Simulation summary

We ran PET-MAD-S 1.6 (machine-learned potential) on Ta4Nb2Mo (space group Cmmm) and found that its volume is 18 Å³ per atom.
We ran LDA on WIrRhAl (space group I4/mmm) and found that its volume is 14 Å³ per atom.